DFT results

We ran r²SCAN+U on KCuP3O9 (P1) and found that its formation energy relative to the convex hull is 0.0 meV per atom and its density ρ is 2.73 g/cm^3.